tetragonal Pb2SnSe3 (I4/mmm, tetragonal), (100) facet, thickness t = 8.6 Å
functional: DFT (LDA)
electron affinity: 4.1 eV

trigonal LiCuCl2 (P3m1, trigonal)
functional: hybrid DFT (HSE06)
calculated E_gap: 3.3 eV